Computed values

With DFT-PBEsol, we obtain for Sc2InAl2N5 (R3m) an elastic constant C13 of 95.55 GPa, an elastic constant C33 of 476.9 GPa, an elastic constant C44 of 129.7 GPa, a Poisson's ratio (Hill average) of 0.234, a longitudinal speed of sound in a polycrystal of 8.789 km/s and a transverse speed of sound in a polycrystal of 5.176 km/s.
Calculations on YSi2NbO8 (I-4m2) with DFT-PBEsol yield an elastic constant C13 of 134.2 GPa, an elastic constant C33 of 468.1 GPa, an elastic constant C44 of 89.98 GPa, a Poisson's ratio (Hill average) of 0.302, a longitudinal speed of sound in a polycrystal of 8.525 km/s and a transverse speed of sound in a polycrystal of 4.536 km/s.
With DFT-PBEsol, we obtain for MnPtCoNi5 (P4/mmm) an elastic constant C13 of 169.5 GPa, an elastic constant C33 of 292.9 GPa, an elastic constant C44 of 145.4 GPa, a largest spin moment on one atom of 3.110 μB, a Poisson's ratio (Hill average) of 0.290 and a longitudinal speed of sound in a polycrystal of 5.640 km/s.
With DFT-PBEsol, we obtain for La2NiAg (P4/mmm) an elastic constant C13 of 54.12 GPa, an elastic constant C33 of 72.57 GPa, an elastic constant C44 of 12.25 GPa, a Drude plasma energy (mean over directions) of 4.847 eV, a Drude plasma energy (in the basal plane) of 4.941 eV and a Drude plasma energy (along c) of 4.652 eV.
With DFT-PBEsol, we obtain for NaLiZnSe2 (P3m1) an elastic constant C13 of 17.80 GPa, an elastic constant C33 of 53.72 GPa, an elastic constant C44 of 17.32 GPa, a Poisson's ratio (Hill average) of 0.262, a longitudinal speed of sound in a polycrystal of 3.950 km/s and a transverse speed of sound in a polycrystal of 2.242 km/s.
With DFT-PBEsol, we obtain for MnGeN2 (P63/mmc) an elastic constant C13 of 125.3 GPa, an elastic constant C33 of 515.3 GPa, an elastic constant C44 of 101.4 GPa, a largest spin moment on one atom of 2.182 μB, a Poisson's ratio (Hill average) of 0.256 and a longitudinal speed of sound in a polycrystal of 7.125 km/s. In experiments on MnGeN2 (phase not stated), the ordered moment is 4.8 μB (for Mn, 4.2 K).
With DFT-PBEsol, we obtain for ZrTiZnIn (P4mm) an elastic constant C13 of 87.69 GPa, an elastic constant C33 of 157.0 GPa, an elastic constant C44 of 80.98 GPa, a Drude plasma energy (mean over directions) of 3.500 eV, a Drude plasma energy (in the basal plane) of 4.031 eV and a Drude plasma energy (along c) of 2.063 eV.
With hybrid DFT (HSE06), we obtain for InGa2Al3P6 (P3m1) an elastic constant C13 of 40.97 GPa, an elastic constant C33 of 181.8 GPa, an elastic constant C44 of 39.54 GPa, a Poisson's ratio (Hill average) of 0.262, a Vickers hardness (empirical estimate) of 7.286 GPa and a longitudinal speed of sound in a polycrystal of 6.644 km/s.
Calculations on B2Al4P5As (P3m1) with DFT-PBEsol yield an elastic constant C13 of 52.70 GPa, an elastic constant C33 of 230.6 GPa, an elastic constant C44 of 46.08 GPa, a Poisson's ratio (Hill average) of 0.263, a Vickers hardness (empirical estimate) of 8.077 GPa and a longitudinal speed of sound in a polycrystal of 7.718 km/s.
Calculations on SrIrZn (P-6m2) with hybrid DFT (HSE06) yield an elastic constant C13 of 36.43 GPa, an elastic constant C33 of 77.16 GPa, an elastic constant C44 of 26.52 GPa, a Poisson's ratio (Hill average) of 0.321, a longitudinal speed of sound in a polycrystal of 3.574 km/s and a transverse speed of sound in a polycrystal of 1.836 km/s.
With DFT-PBEsol, we obtain for VNi (P4/mmm) an elastic constant C13 of 161.7 GPa, an elastic constant C33 of 375.5 GPa, an elastic constant C44 of 147.2 GPa, a Poisson's ratio (Hill average) of 0.316, a longitudinal speed of sound in a polycrystal of 6.685 km/s and a transverse speed of sound in a polycrystal of 3.468 km/s.
Calculations on Li4BaBi2 (R-3m) with DFT-PBEsol yield an elastic constant C13 of 9.22 GPa, an elastic constant C33 of 60.50 GPa, an elastic constant C44 of 15.66 GPa, a Poisson's ratio (Hill average) of 0.195, a longitudinal speed of sound in a polycrystal of 3.215 km/s and a transverse speed of sound in a polycrystal of 1.980 km/s.